Simulation summary

Compound  Space group  Case  Theory  Result
NbSnSe2Te2  -  sheet, +1.2% biaxial strain in its plane  DFT (PBE)  density of states within about 0.2 eV of the Fermi level 0.435 states/eV per atom; energy relative to the unstrained cell 1.730 meV/atom; mean in-plane stress, positive in tension 0.606 N/m
Ba2VNbO6  P4/mmm  -1.5% uniaxial strain along [001]  DFT (PBEsol)  density of states within about 0.2 eV of the Fermi level 0.299 states/eV per atom; spin polarisation near the Fermi level 39.64 %; energy relative to the unstrained cell 2.627 meV/atom; uniaxial stress, positive in tension -4.132 GPa
SrZn2N2  P2/m  -  r2SCAN meta-GGA  density of states within about 0.2 eV of the Fermi level 0.173 states/eV per atom
HfTaSr$_2$O$_6$  P4/mmm, No. 123  at 5 gigapascals  LAK  density of states within about 0.2 eV of the Fermi level 0.236 states/eV per atom
SnAuMgCd  F$\bar{4}$3m, No. 216  -  SCAN  density of states within about 0.2 eV of the Fermi level 0.442 states/eV per atom; mean Fermi velocity 10.44 10⁵ m/s
Sn$_3$Ge$_2$C  P3m1, No. 156  -  DFT (PBE)  density of states within about 0.2 eV of the Fermi level 0.310 states/eV per atom
FeCo2Cu  P4/mmm  -  DFT (PBEsol)  density of states within about 0.2 eV of the Fermi level 0.720 states/eV per atom; mean Fermi velocity 3.412 10⁵ m/s; spin polarisation near the Fermi level -50.02 %; largest spin moment on one atom 2.630 μB
Sn$_2$Cu$_3$Ni$_3$  Pm, No. 6  at 3 gigapascals  LDA (VWN)  density of states within about 0.2 eV of the Fermi level 0.506 states/eV per atom
Pt$_3$Th  Pm$\bar{3}$m, No. 221  -  AM05+SOC  density of states within about 0.2 eV of the Fermi level 0.658 states/eV per atom; mean Fermi velocity 1.699 10⁵ m/s
Ti$_4$CN$_3$  C2/m, No. 12  ε = +1.6% along [100], all other strain components zero  DFT-LDA  density of states within about 0.2 eV of the Fermi level 0.365 states/eV per atom; energy relative to the unstrained cell 4.165 meV/atom; uniaxial stress, positive in tension 8.757 GPa
Cr3Si-type RhNb$_3$  -  ε = +3% along [110], all other strain components zero  DFT (PBE)  density of states within about 0.2 eV of the Fermi level 0.778 states/eV per atom; energy relative to the unstrained cell 12.92 meV/atom; uniaxial stress, positive in tension 8.555 GPa
AlSb  Pmmn, No. 59  -0.8% biaxial strain parallel to (100)  r2SCAN meta-GGA  density of states within about 0.2 eV of the Fermi level 0.503 states/eV per atom; mean Fermi velocity 7.136 10⁵ m/s; energy relative to the unstrained cell 0.431 meV/atom; mean in-plane stress, positive in tension -0.611 GPa